monoclinic hafnium(IV) oxide (P2_1/c, no. 14), W_Hf-O_i associate, ground-state configuration in each charge state by r²SCAN (remark: not checked against measurements) → algebraically smallest eigenvalue of P_ij, the elastic dipole tensor, in the 0 charge state (positive if the crystal expands) -11.1 eV, second-largest principal component of the elastic dipole tensor for charge state 0 (positive if the defect expands the lattice) -5.3 eV, largest eigenvalue of the defect force-dipole tensor at charge 0 (positive when the defect expands the lattice) 3.8 eV
c-diindium trioxide, point defect P_O, ground-state configuration in each charge state by r²SCAN (remark: not checked against measurements) → minimum principal component of the elastic dipole tensor, charge state +1, Fermi level at the valence band maximum (positive for expansion) 8.7 eV, median eigenvalue of P_ij for q = +1 and E_F = E_v (positive = lattice expansion) 14.7 eV, largest elastic dipole eigenvalue at charge +1, Fermi energy at the valence-band maximum (positive if the lattice expands) 27.5 eV
baddeleyite (zirconium(IV) oxide), Si_Zr-H_i associate, ground-state configuration in each charge state by HSE (remark: not checked against measurements) → minimum principal component of the elastic dipole tensor, charge state +1, Fermi level at the valence band maximum (positive for expansion) -2.1 eV, median eigenvalue of P_ij for q = +1 and E_F = E_v (positive = lattice expansion) 6.0 eV, largest elastic dipole eigenvalue at charge +1, Fermi energy at the valence-band maximum (positive if the lattice expands) 14.0 eV
alpha-quartz SiO2 (P3221), Zn on Si's site, in its lowest form at each charge by HSE (remark: depends on the cell's size; not checked against measurements) → algebraically smallest eigenvalue of P_ij, the elastic dipole tensor, in the 0 charge state (positive if the crystal expands) -6.9 eV, second-largest principal component of the elastic dipole tensor for charge state 0 (positive if the defect expands the lattice) 7.5 eV, largest eigenvalue of the defect force-dipole tensor at charge 0 (positive when the defect expands the lattice) 15.6 eV
4H-carborundum (P6_3mc, no. 186), point defect O_i, ground-state configuration in each charge state by DD-r2SCAN (remark: not checked against measurements) → algebraically smallest eigenvalue of P_ij, the elastic dipole tensor, in the 0 charge state (positive if the crystal expands) 2.9 eV, second-largest principal component of the elastic dipole tensor for charge state 0 (positive if the defect expands the lattice) 8.0 eV, largest eigenvalue of the defect force-dipole tensor at charge 0 (positive when the defect expands the lattice) 32.1 eV
hafnium(IV) silicate (I4_1/amd, no. 141), F_O-Vac_Si associate, ground-state configuration in each charge state by HSE (remark: not checked against measurements) → minimum principal component of the elastic dipole tensor, charge state -3, Fermi level at the valence band maximum (positive for expansion) 11.8 eV, median eigenvalue of P_ij for q = -3 and E_F = E_v (positive = lattice expansion) 13.5 eV, largest elastic dipole eigenvalue at charge -3, Fermi energy at the valence-band maximum (positive if the lattice expands) 21.4 eV
sinoite (disilicon dinitride oxide), point defect Cr_Si, ground-state configuration in each charge state by HSE (remark: the supercell may bias an open shell's anisotropy; not checked against measurements) → minimum principal component of the elastic dipole tensor, charge state -2, Fermi level at the valence band maximum (positive for expansion) 9.9 eV, median eigenvalue of P_ij for q = -2 and E_F = E_v (positive = lattice expansion) 12.5 eV, largest elastic dipole eigenvalue at charge -2, Fermi energy at the valence-band maximum (positive if the lattice expands) 21.5 eV
cubic boron monoarsenide, point defect O_i, in the lowest-energy configuration along its migration path by HSE (remark: not checked against measurements) → algebraically smallest eigenvalue of P_ij, the elastic dipole tensor, in the 0 charge state (positive if the crystal expands) 2.8 eV, second-largest principal component of the elastic dipole tensor for charge state 0 (positive if the defect expands the lattice) 3.8 eV, largest eigenvalue of the defect force-dipole tensor at charge 0 (positive when the defect expands the lattice) 26.8 eV
wurtzite aluminium nitride (P6_3mc, no. 186), C_N-Vac_N associate, ground-state configuration in each charge state by DD-r2SCAN (remark: not checked against measurements) → minimum principal component of the elastic dipole tensor, charge state +2, Fermi level at the valence band maximum (positive for expansion) 11.2 eV, median eigenvalue of P_ij for q = +2 and E_F = E_v (positive = lattice expansion) 11.7 eV, largest elastic dipole eigenvalue at charge +2, Fermi energy at the valence-band maximum (positive if the lattice expands) 23.2 eV
MgO (Fm-3m), vacancy of Mg next to interstitial H, in its lowest form at each charge by HSE (remark: the supercell may bias an open shell's anisotropy; not checked against measurements) → minimum principal component of the elastic dipole tensor, charge state +1, Fermi level at the valence band maximum (positive for expansion) 0.8 eV, median eigenvalue of P_ij for q = +1 and E_F = E_v (positive = lattice expansion) 4.0 eV, largest elastic dipole eigenvalue at charge +1, Fermi energy at the valence-band maximum (positive if the lattice expands) 4.4 eV
tetragonal germanium(IV) oxide, point defect H_i, ground-state configuration in each charge state by HSE (remark: not checked against measurements) → minimum principal component of the elastic dipole tensor, charge state +1, Fermi level at the valence band maximum (positive for expansion) -1.6 eV, median eigenvalue of P_ij for q = +1 and E_F = E_v (positive = lattice expansion) 4.0 eV, largest elastic dipole eigenvalue at charge +1, Fermi energy at the valence-band maximum (positive if the lattice expands) 11.3 eV
alpha-gallium mononitride, P_N-H_i associate, ground-state configuration in each charge state by r²SCAN (remark: not checked against measurements) → minimum principal component of the elastic dipole tensor, charge state -1, Fermi level at the valence band maximum (positive for expansion) 19.9 eV, median eigenvalue of P_ij for q = -1 and E_F = E_v (positive = lattice expansion) 20.2 eV, largest elastic dipole eigenvalue at charge -1, Fermi energy at the valence-band maximum (positive if the lattice expands) 26.9 eV